Task: estimate the LDA result for VZr2TaSi4 (Pmmm) (pressure: 12 GPa).
Answer: theoretical bandgap energy 0.00 eV